Simulation summary

monoclinic RbK₅Cl₆ in C2/m, #12 by PBEsol -> shortest Cl–neighbor distance in the first coordination shell 3.085 Å, longest Cl bond length in the first coordination shell 3.215 Å
GeSiAs2Cl2 in C2 by PBE+D3(BJ) -> shortest Cl–neighbor distance in the first coordination shell 2.093 Å, longest Cl bond length in the first coordination shell 2.093 Å
monoclinic FeZnAsCl in Cm, #8 by PBE+D3(BJ) -> shortest Cl–neighbor distance in the first coordination shell 2.421 Å, longest Cl bond length in the first coordination shell 2.730 Å
monoclinic Cs₂Cu₂Cl₃Br₃ in Cm, #8 by PBEsol -> shortest Cl–neighbor distance in the first coordination shell 2.277 Å, longest Cl bond length in the first coordination shell 2.511 Å
monoclinic ordered CeCl₁.₅Br₁.₅ in Pm, #6 by PBE -> shortest Cl–neighbor distance in the first coordination shell 2.893 Å, longest Cl bond length in the first coordination shell 3.617 Å
monoclinic TiCl₄ in P2/c, #13 by PBE+D3(BJ) -> shortest Cl–neighbor distance in the first coordination shell 2.188 Å, longest Cl bond length in the first coordination shell 2.571 Å
tetragonal WO₂Cl in P4/mmm, #123, +1.6% biaxial strain in the (001) plane, other dimensions held by LDA (remark: doubtful: the k-mesh, or the interpolation on it, may be too coarse) -> shortest Cl–neighbor distance in the first coordination shell 2.384 Å, longest Cl bond length in the first coordination shell 2.384 Å
Cs2SnPbCl3Br3 in Pm by PBE (remark: doubtful) -> shortest Cl–neighbor distance in the first coordination shell 2.753 Å, longest Cl bond length in the first coordination shell 2.979 Å